Simulation summary

Au<sub>2</sub>Sc<sub>2</sub>Sn (P4/mbm) by r²SCAN -> color coordinate difference a* − b* -1
LaTaO4 (Cmc21) by HSE06 -> calculated bandgap energy 4.95 eV
MgRh<sub>2</sub>Ti (Fm-3m) by anisotropic Eliashberg theory in PBEsol -> critical temperature within the anisotropic Migdal–Eliashberg formalism 0.0 K
Pb2ZrTiO6 (P4mm) by G0W0 from r2SCAN (with r2SCAN's spin-orbit coupling added) -> calculated min. direct gap (G0W0, incl. SOC) 3.84 eV, calculated direct QP gap minus fundamental QP gap (G_0W_0, SOC included) 0.21 eV
Cl<sub>2</sub>Pb (P-3m1) by r2SCAN+rVV10 -> lowest zone-center optical phonon frequency 81 cm^-1, ω<sub>max</sub>(Γ) with LO–TO splitting 208 cm^-1, smallest principal static dielectric constant 4.54
Al<sub>2</sub>CaO<sub>4</sub> (P2<sub>1</sub>/m) by r²SCAN -> m<sub>e</sub>* 1.42 mₑ
HZr (P4/nmm) by vdW-DF3-opt2 -> magnetization M 0.00 Bohr magnetons per atom
Cu<sub>2</sub>KS<sub>2</sub> (P-3m1) by phonons alone in PBEsol, at 300 K -> electron λ<sub>mfp</sub>(300 K) 6.3 nm
perovskite HoMnO<sub>3</sub> by r²SCAN -> ΔH<sub>f</sub> -3.07 eV/atom
As<sub>3</sub>BrMgZn<sub>4</sub> (P6<sub>3</sub>mc) by r²SCAN -> cell volume per atom 22.1 A^3/atom
Li<sub>4</sub>P (R-3m) by r²SCAN -> ΔH<sub>f</sub> -0.49 eV/atom
Ti2N2IBr (Pmmn) by HSE06 -> calculated bandgap energy 0.62 eV
In<sub>2</sub>PbS<sub>4</sub> (Fd-3m) by r2SCAN+rVV10, averaged at 300 K -> mean hole effective mass m<sub>h</sub>* 0.76 mₑ
At<sub>2</sub>Cd<sub>2</sub>I<sub>2</sub>O<sub>12</sub> (P2<sub>1</sub>) by r2SCAN+D4 (remark: without LO-TO splitting) -> top zone-centre optical mode 788 cm^-1
GeMg<sub>2</sub>Rh<sub>4</sub>Tl (P4/mmm) by r²SCAN -> ΔH<sub>f</sub> -0.48 eV/atom
CuGaS<sub>4</sub>Zn<sub>2</sub> (I-4), temperature: 300 by r²SCAN -> maximum directional lattice thermal conductivity at room temperature from the Boltzmann transport equation with r2SCAN 16.28 W/m-K, smallest principal value of the lattice thermal conductivity tensor at room temperature from the Boltzmann transport equation with r²SCAN 16.20 W/m-K, κ<sub>ph</sub> anisotropy ratio (max/min, 300 K, r2SCAN-BTE) 1.01, isotropic average of the lattice thermal conductivity tensor at room temperature without isotopic disorder (phonon Boltzmann equation, r2SCAN meta-GGA) 16.51 W/m-K, mean fractional phonon linewidth at room temperature from r²SCAN Boltzmann transport calculations 2.1 %, fractional contribution of intermode tunnelling to κ<sub>ph</sub> at room temperature from the phonon Boltzmann equation in r2SCAN 1 %
Al<sub>2</sub>BaI<sub>6</sub>Te (P1) by r2SCAN+rVV10 -> ΔH<sub>f</sub> -1.10 eV/atom
Nb<sub>5</sub>Te<sub>4</sub>V (P4/mmm) by r2SCAN+rVV10 -> cell volume per atom 22.1 A^3/atom
Cl<sub>3</sub>KSn (R3c) by r²SCAN -> modulus of elasticity in shear 2.4 GPa, E-modulus 6.4 GPa
Li2ZnGe3 (Pmn21) by r²SCAN -> magnetization M 0.00 Bohr magnetons per atom
OsRh (P-6m2) by r²SCAN -> TDDFT absorption depth at 30.4 nm 16.1 nm, TDDFT absorption depth at 58.4 nm 3.5 nm, reflectivity at 30.4 nm (TDDFT) 1.76 %, reflectivity at 58.4 nm (TDDFT) 33.0 %
AgBrF4 (I4/mcm) by r2SCAN+rVV10 -> magnetization M 0.00 Bohr magnetons per atom
rock-salt PbTe (Fm-3m), temperature: 600, bands: hse06 by Boltzmann transport at a constant relaxation time (r2SCAN's bands fitted to HSE06's, with spin-orbit coupling) -> thermopower of the undoped material at 600 K -37 μV/K
ClCs<sub>3</sub>F<sub>5</sub>Rh (Cm), temperature: 300 by PET-MAD, anharmonic (SCPH), on a structure that the potential relaxed and DFT didn't -> anharmonicity measure σ^A at room temperature without zero-point motion (SCPH, machine-learned potential) 0.26